Formula & Space group & Case & Theory & Remark & Result \\
\hline
monoclinic HfO2 & P21/c & N on O's site next to Sc on Hf's site, charge -1, spin 1/2, on the O site with 4 Hf at a mean 2.20 Å, about C1 symmetry, nucleus: O with 3 Hf at 2.11 to 2.23 Å and 1 Sc at 2.22 Å, 2.75 Å from the atom with the most spin & hybrid DFT (HSE06) & this charge is never the stable one & PAW-sphere p spin population of the atom 0.022 electrons \\
β-Ga$_{2}$O$_{3}$ & #12 & $\mathrm{Zn_{Ga}}$-$\mathrm{Hf_{Ga}}$ associate, charge +1, spin 1/2, on the Ga site with 4 O at a mean 1.84 Å and the Ga site with 6 O at a mean 2.00 Å, about C1 symmetry, nucleus: O with 3 Ga at 1.87 to 2.03 Å, 2.38 Å from the atom with the most spin & DD-PBE0 on HSE06 geometries & - & isotropic hyperfine interaction with the oxygen-17 nucleus -57.2 MHz; electron–nuclear dipolar coupling constant T for ¹⁷O (A∥ = A$_{iso}$ + 2T) -42.3 MHz; eQV_zz/h at the ¹⁷O nucleus 0.98 MHz; spin-up minus spin-down electron count in the atom's Voronoi cell 0.250 electrons \\
4H-SiC & - & $\mathrm{H_{i}}$-$\mathrm{O_{C}}$ associate, C site with quasi-cubic stacking, spin magnetic moments of 1 μB in the 0 charge state and 0 μB in the -1 charge state, with the 0 state in a metastable atomic configuration & hybrid DFT (HSE06) & such energies were too low in their lab check & vertical photoionisation energy for electron release from charge state -1 1.71 eV; vertical PL energy, valence band hole captured by the defect at q = -1 1.43 eV \\
Mo at the Σ5 (210)[001] symmetric tilt grain boundary in fcc Cu & - & substituting for Cu, 7.0 solute atoms per nm² & DFT (r2SCAN) & - & min. Mo-Cu interatomic distance, d$_{min}$ 2.67 Å; Bader charge q$_{B}$ of the Mo impurity 0.68 e; increase in normal expansion over the pure, solute-free grain boundary 0.24 Å \\
amorphous Ga-Zn oxide (Ga:Zn = 5:1) & - & O atom (bonded to 2 Ga and 1 Zn; 3.57 Å from the defect) at interstitial H (charge -1; as H on metal; nearest metals Ga at 1.7 Å, Zn at 1.7 Å, Ga at 3.0 Å, Ga at 3.1 Å and Ga at 3.2 Å) & DFT (r2SCAN) & such values missed their lab check; a learned potential made the glass; usually not the lowest form at this charge; includes a lasting rearrangement of the glass & ¹⁷O QCC (C_Q) 4.43 MHz; electric field gradient asymmetry parameter 0.82 \\
amorphous InGaO_x (In/Ga = 2/1) & - & O atom (bonded to 4 In; 2.72 Å from the defect) at an O vacancy holding one H (charge +1; as H on metal; the missing O was bonded to 4 In; nearest metals In at 2.2 Å, In at 2.2 Å, In at 2.5 Å, In at 2.6 Å and Ga at 3.6 Å) & HSE06 on r2SCAN geometries & such values missed their lab check; a learned potential made the glass & ¹⁷O QCC (C_Q) -2.98 MHz \\
amorphous InZnO_x (In/Zn = 2/1) & - & Zn atom (bonded to 4 O; to 5 O without the defect; 2.47 Å from the defect) at an O vacancy holding two H (charge +2; as one H on metal and a hydroxyl; the missing O was bonded to 1 In and 2 Zn; nearest metals Zn at 1.7 Å, In at 2.1 Å, Zn at 2.5 Å, In at 3.4 Å and In at 3.5 Å) & HSE06 on r2SCAN geometries & such values missed their lab check; a learned potential made the glass; the sign means little, as η is near 1 & ⁶⁷Zn NMR quadrupolar coupling parameter C_Q -27.2 MHz \\
the aqueous cleavage of the Si-O bond of Si(CF3)(OH)2-OSiH3 (a cluster model of a low-k film or a silane's monolayer) by water & - & 3 further explicit waters, in pure water, associative path & PBE0-D3(BJ)/SMD//B3LYP-D4 & this method missed its lab check & Gibbs free energy of the product complex relative to the separated reactants at 25 °C 14.2 kJ mol⁻¹ \\
gas-phase abstraction W((CH3)3CN)2(N(CH3)2)2 + CH3 → W(CH3C(CH2)(CH3)N)((CH3)3CN)(N(CH3)2)2 + CH4 & - & - & transition-state theory with Eckart tunneling on r2SCAN-D4//ωB97X-D3(BJ) & not checked against measurements & log10 of the high-pressure-limit rate constant (cm³ molecule⁻¹ s⁻¹) at 100 °C -17.7; log10 of the high-pressure-limit rate constant (cm³ molecule⁻¹ s⁻¹) at 200 °C -16.9; log10 of the high-pressure-limit rate constant (cm³ molecule⁻¹ s⁻¹) at 300 °C -16.3; log10 of the high-pressure-limit rate constant (cm³ molecule⁻¹ s⁻¹) at 400 °C -15.9 \\
aqueous oxidation of the Ge-Ge bond of Ge(OH)2-Ge on an edge of a ten-atom cage cut from germanium and capped with H, as on a (100) face (a cluster model of germanium) by peracetic acid & - & 3 more waters included explicitly, 1 mol dm⁻³ etchant, oxidation proceeds stepwise & LC-ωPBE-D3(BJ)/SMD//B3LYP-D4 & this method missed its lab check & Gibbs free energy of the product complex relative to the separated reactants at 25 °C -360.2 kJ mol⁻¹ \\
single adatom of Ti at a step of type A (square microfacet) on Mg(0001) & - & - & transition-state theory on r2SCAN+rVV10 & this method missed its lab check on barriers; the search for paths was incomplete; the adatom is metastable, as it's lower once it enters or rearranges the surface; a saddle lies slightly off the traced path; only a scale, as the barrier is under 3 kT & terrace hopping rate per path at 250 °C 1.9e+11 s⁻¹; terrace hopping rate per path at 400 °C 3.2e+11 s⁻¹ \\
AlN(0001), with three F for every four top Al atoms & - & N atom (bonded to 2 C, and to Al of the surface) of intact adsorbed pyridine, coverage 1.00 per nm² & PBEsol ΔSCF on r2SCAN+rVV10 geometries & not checked against measurements; the slab has an unscreened polarization field; a bond of the surface opens & core-level N 1s binding-energy shift relative to N bonded to 2 C in gaseous pyridine 1.26 eV \\